Computed values

W2TaMo3 (Cmm2, #35) | PET-OMAD-S (machine-learned potential) | bulk modulus 257 GPa